{"formula": "one Ca atom on free-standing monolayer h-BN with a single B vacancy whose 3 rim atoms are replaced by O", "case": "where it lands, in a periodic sheet of 71 atoms", "xc": "r2SCAN+rVV10", "highest filled level relative to the vacuum (on the atom's side) [eV]": -3.02, "lowest empty level relative to the vacuum (on the atom's side) [eV]": -1.88}
{"formula": "TaCoB2", "sg": "#62", "case": "crystal structure from r2SCAN, cell edges b, a, c in order of increasing length", "xc": "r2SCAN + spin-orbit coupling + Boltzmann transport with a constant mean free path", "remark": "the same calculation in r2SCAN missed its lab check; a component's sign depends on the scattering that is assumed", "ordinary weak-field Hall coefficient at 295 K (negative if electron-like) (field along a) [×10⁻¹⁰ m³/C]": 8.22, "ordinary weak-field Hall coefficient at 295 K (negative if electron-like) (field along b) [×10⁻¹⁰ m³/C]": 3.91, "ordinary weak-field Hall coefficient at 295 K (negative if electron-like) (field along c) [×10⁻¹⁰ m³/C]": -0.122, "ordinary weak-field Hall coefficient at 295 K (negative if electron-like) (averaged over directions) [×10⁻¹⁰ m³/C]": 4.00}